DFT results

We ran GGA-PBEsol on the As_Si defect in beta-NaFeO2-type MgSiN2 (1-in-8 replacement) and found that its net spin magnetic moment per cell is 1 μB and its maximum local spin moment is 0.243 μB.
When Fe4Bi2SO8 (Pm, No. 6) (pair in the far arrangement) is calculated with r2SCAN+rVV10 (remark: not the ground state), the net spin magnetic moment per cell is 40 μB and the maximum local spin moment is 4.013 μB.
We ran GGA-PBEsol on Mo substituting for Sb in Y6Sb2As3Te (P-1) (1 in 6) (remark: doubtful) and found that its net spin magnetic moment per cell is 0.842 μB.
When the neutral Va_O defect (next to 2 Ge) in CoSr2Ge2O7 (P-42_1m, No. 113) (48-atom host supercell) is calculated with r2SCAN+rVV10, the net spin magnetic moment per cell is 12 μB and the maximum local spin moment is 2.542 μB.
When the neutral Va_P defect (site 3 of 8) in indium gallium aluminum phosphide In2Ga5AlP8 (P3m1, No. 156) (48-atom host supercell) is calculated with r²SCAN, the net spin magnetic moment per cell is 1 μB and the maximum local spin moment is 0.161 μB.
When the Rh_Mg defect in B4 MgSe (1-in-24 replacement) is calculated with r2SCAN+rVV10, the net spin magnetic moment per cell is 3 μB and the maximum local spin moment is 1.855 μB.
We ran r²SCAN on the neutral Ge_Co defect in calcium cobalt copper germanide CaCoCuGe2 (I-4m2, No. 119) (25-atom host supercell) (remark: doubtful) and found that its net spin magnetic moment per cell is 5.139 μB.
When the neutral H_i defect in cobalt iodide CoI3 (C2/m, No. 12) (32-atom host supercell) is calculated with r²SCAN, the net spin magnetic moment per cell is 1 μB and the maximum local spin moment is 0.904 μB.
When the Sb_Te defect (next to 2 Cd and 2 Mg) in magnesium cadmium telluride Mg3CdTe4 (P-4m2, No. 115) (1-in-16 replacement) is calculated with r²SCAN (remark: doubtful), the net spin magnetic moment per cell is 0.333 μB and the maximum local spin moment is 0.110 μB.
We ran HLE17 on K substituting for Cs in Cs2NpBr6 (Fm-3m) (1 in 8) (remark: doubtful: the cells may be in different spin or electronic states, so their differences needn't come from the stated change) and found that its net spin magnetic moment per cell is 12 μB and its maximum local spin moment is 3.443 μB.
When the Te_Sc defect in orthorhombic perovskite ScYO3 (1-in-8 replacement) is calculated with GGA-PBEsol, the net spin magnetic moment per cell is 1 μB.
We ran HSE on a neutral B vacancy in Fe2PdAl2B2 (Cmmm) (35-atom cell) (remark: doubtful) and found that its net spin magnetic moment per cell is 18.1 μB.
When the neutral Fe_i defect in FeRbS2O8 (P-3, No. 147) (36-atom host supercell) is calculated with r2SCAN+rVV10 (remark: not the ground state), the net spin magnetic moment per cell is 17 μB.
When the P_O defect (next to 1 Ti) in potassium titanium oxide K2Ti2O5 (C2/m, No. 12) (1-in-20 replacement) is calculated with GGA-PBEsol, the net spin magnetic moment per cell is 1 μB and the maximum local spin moment is 0.426 μB.
We ran r²SCAN on the Cu_Cd defect (site 1 of 2) in Zn2Cd2Se3Te (R3m, No. 160) (1-in-8 replacement) (remark: doubtful: the moment doesn't fit the electron count, so bands are partly filled on this k-mesh) and found that its net spin magnetic moment per cell is 0.556 μB and its maximum local spin moment is 0.229 μB.
When Bi substituting for Mg in BaMgH4 (Cmcm) (1 in 8) is calculated with revTPSS, the net spin magnetic moment per cell is 1 μB and the maximum local spin moment is 0.407 μB.